Simulation summary

r²SCAN+D3(BJ) gives a vanadium-for-sulfur substitution in sulfur(VI) oxide in P21/c (site fraction 1/8) a total spin moment ms of the cell of 1 μ_B and a highest spin moment of any atom of 0.705 μ_B.
r²SCAN gives a copper-for-titanium substitution (CuTi) in titanium(IV) oxide-II in Pbcn (12.5% Cu substitution) a total spin moment ms of the cell of 1 μ_B and a highest spin moment of any atom of 0.525 μ_B.
PBEsol gives Sb substituting for Pt in a sheet of MnPt3O8 (1 in 9) a total spin moment ms of the cell of 8 μ_B and a highest spin moment of any atom of 2.485 μ_B.
rVV10 gives neutral interstitial silicon (Si(i)) in ordered Sn0.1Si0.9 in I-4 (periodic cell with 30 atoms) (remark: doubtful) a total spin moment ms of the cell of 0.002 μ_B.
HSE06 gives neutral antisite iron on the sulfur sublattice (FeS) in Ni2FeS4 in I41/amd (periodic cell with 28 atoms) (remark: doubtful) a total spin moment ms of the cell of 9.998 μ_B and a highest spin moment of any atom of 3.504 μ_B.
r²SCAN gives a phosphorus-for-selenium substitution (PSe) in zinc indium selenide in P-42m (site fraction 1/16) a total spin moment ms of the cell of 1 μ_B and a highest spin moment of any atom of 0.473 μ_B.
LDA gives neutral antisite silicon on the indium sublattice (SiIn) in a sheet of InSiS3 (periodic cell with 30 atoms) (remark: doubtful: the moment doesn't fit the electron count, so bands are partly filled on this k-mesh) a total spin moment ms of the cell of 0.778 μ_B and a highest spin moment of any atom of 0.104 μ_B.
r²SCAN gives a phosphorus-for-oxygen substitution (PO) (site 2 of 3) in Hf3Sr2O8 in C2/m (site fraction 1/16) a total spin moment ms of the cell of 1 μ_B and a highest spin moment of any atom of 0.533 μ_B.